Computed values

| compound | space group | case | method | remark | density of electronic states g(E) within roughly 0.4 eV on either side of the Fermi level [states/eV per atom] |
|---|---|---|---|---|---|
| B2 RuAl | - | As-for-Ru substitution, with 6.25% arsenic | DFT-HSE06 | - | 0.392 |
| Hf$_4$Co$_7$Ge$_6$ | Im$\bar{3}$m | Sc-for-Hf substitution, site fraction 1/8 | vdW-DF3-opt1 | - | 0.474 |
| YScCSe | P6$_3$mc | - | r2SCAN+SOC | - | 0.056 |
| MgPd7Sb2As2 | C2/m | Pb substituting for As, 1 in 8 | DFT-r2SCAN | - | 0.427 |
| V$_2$Pd$_3$ | P2$_1$/m | - | DFT-HSE06 | - | 0.790 |
| BaSrPdAl | R3m | Zn-for-Al substitution, site fraction 1/7 | DFT-PBEsol | - | 0.872 |
| Cs$_2$PdCuCl$_6$ | I4/mmm | - | optPBE-vdW | - | 0.300 |
| TiNbPdZn | P4mm | neutral Pd-on-Nb antisite, 32-atom simulation cell | DFT-r2SCAN | doubtful: the average over energy may be far from the value at the Fermi level itself, and can even change the other way | 0.737 |